Calculated properties

| formula | space group | method | result |
|---|---|---|---|
| Sr6Bi3O | Cmc2_1 | r²SCAN+rVV10 | mass per unit volume 4.96 g cm⁻³; signed distance to the hull of all other phases (positive above) 147 meV atom⁻¹; cohesive energy of the solid 3.58 eV per atom; D(EF) 0.40 per eV per atom |
| BaIn2Te4 | Cccm | r²SCAN+rVV10 | mass per unit volume 5.45 g cm⁻³; cohesive energy of the solid 3.44 eV per atom |